- Rh2HfSc in Fm-3m, #225, (110) surface: r2SCAN meta-GGA work function 4.11 eV
- FeSi-type AlPd: r2SCAN meta-GGA energy of the cheapest swap of two unlike atoms 2.54 eV
- ScRhSi in Pnma, (112) surface: r2SCAN meta-GGA surface energy 1.81 J/m2
- V7ZrCu16Cs8Se32 in P1, #1, (1-11) surface: r2SCAN+rVV10 surface energy 0.22 J/m2
- Ta2Be in I4/mcm: r2SCAN+rVV10 density 14.02 g/cm³, energy above competing phases -17 meV/atom, cohesive energy 7.04 eV/atom, states at Fermi level 0.58 per eV per atom
- Tl2HfTe3 in P21/m: HSE06 hybrid DFT formation energy -0.69 eV/atom
- Zr2HfC2 in Fddd, #70, (001) surface: r2SCAN meta-GGA work function 3.00 eV
- VNb3Gd12O28 in C2/m, #12: r2SCAN meta-GGA (remark: the magnetic order is undecided) largest atomic moment 6.87 μB, magnetisation 0.00 T, lead of parallel spins over the best other order -3 meV per magnetic atom
- SnGa4As2S in I-42m, #121: r2SCAN+rVV10 density 5.10 g/cm³, energy above competing phases 66 meV/atom, cohesive energy 3.43 eV/atom
- Hf2N in P42/mnm, neutral N vacancy, N-rich: r2SCAN meta-GGA formation energy 3.88 eV
- GaInHgSe4 in I-4, #82, (103) surface: r2SCAN+rVV10 surface energy 0.58 J/m2
- AlGeSe in R-3m, #166: r2SCAN+D4 shear modulus 22 GPa, Young's modulus 54 GPa
- Cd3Mg2Se5 in I-4m2, #119: a search for surface states (r2SCAN+rVV10) (remark: may differ on a face or cut of like energy) theoretical reach of empty surface states into the gap 0.00 eV, theoretical reach of filled surface states into the gap 0.09 eV, theoretical part of the gap that surface states fill 0.09 eV
- LiIrSn2 in Cmcm: r2SCAN meta-GGA volume 20.1 Å³/atom
- InEr3Se2 in Immm, #71: r2SCAN meta-GGA density 8.60 g/cm³, energy above competing phases 6 meV/atom, states at Fermi level 0.19 per eV per atom
- Ta2Zn2O7 in C2/m, #12: r2SCAN+rVV10 mean electron effective mass 1.33 m_e